First-principles data

Mn at the (11-22)[1-100] symmetric tilt grain boundary in hcp Ru (one solute atom per 0.95 nm²) was studied in DFT (PBEsol) (remark: the same calculation in r2SCAN missed its lab check), where its E_seg at the most favorable segregation site, relative to a substitutional site in bulk Ru (negative if bound) equals 0.02 eV.